First-principles data

With PBEsol, we obtain for LaPtCu4 in F-43m, no. 216 a ΔH_f of -0.30 eV atom⁻¹.
Calculations on Al5GaTe6 in Cm, no. 8 with rVV10 yield a ΔH_f of -0.37 eV atom⁻¹.